Crystal & Symmetry & System & Functional & DOS near E$_F$ (about ±0.2 eV) [states/eV per atom] & Fermi velocity averaged over the Fermi surface [10⁵ m/s] & E$_{strained}$ − E$_{unstrained}$ [meV per atom] & Applied uniaxial stress (σ > 0 for tension) [GPa] \\
\hline
titanium monoselenide & P6$_3$/mmc, no. 194 & +1% uniaxial deformation along [0001], cell otherwise fixed & rMS-RPBEl & 0.527 & 2.503 & 1.252 & 2.439 \\